Calculated properties

With dielectric-dependent range-separated hybrid r2SCAN, we obtain for substitutional defect Ga_Mo in an unsupported 2H-MoSe$_{2}$ sheet one monolayer thick a stable charge state at midgap Fermi level of 0.00 e, an upper end of the range of stable charges of 1 e and a lower end of the range of stable charges of -2 e. Calculations on Se on S's site beside a vacancy of S in the same plane in free-standing monolayer 2H-WS2 with r2SCAN+rVV10 yield a stable charge state at midgap Fermi level of 0.00 e. With r2SCAN+rVV10, we obtain for adsorbed K atom (K_ad) on free-standing monolayer 1T-HfSe$_{2}$ a stable charge state at midgap Fermi level of 1 e. With r2SCAN with HSE06 band edges, we obtain for phosphorus incorporated on the oxygen sublattice (P$_{\mathrm{O}}$) in α-quartz germanium(IV) oxide (P3$_{1}$21, No. 152) (atoms exchanged with reservoirs of the pure elements) (remark: an unsure finite-size correction; not checked against measurements) a most stable charge state with the Fermi level at midgap of 3 e. With HSE06, we obtain for substitutional defect Si_Se in an unsupported 1T-SnSe$_{2}$ sheet one monolayer thick a stable charge state at midgap Fermi level of 1 e, an upper end of the range of stable charges of 2 e and a lower end of the range of stable charges of 0.00 e. Calculations on the Mn adatom defect in free-standing monolayer WSe$_{2}$ (2H phase) with HSE06 yield a stable charge state at midgap Fermi level of 1 e, an upper end of the range of stable charges of 1 e and a lower end of the range of stable charges of 0.00 e. Calculations on Sb on Se's site in free-standing monolayer GaSe with HSE06 yield a stable charge state at midgap Fermi level of -1 e, an upper end of the range of stable charges of 1 e and a lower end of the range of stable charges of -1 e. With HSE06, we obtain for a lone Cl adatom on free-standing phosphorene-like (puckered) monolayer GeSe a stable charge state at midgap Fermi level of -1 e, an upper end of the range of stable charges of 1 e and a lower end of the range of stable charges of -1 e.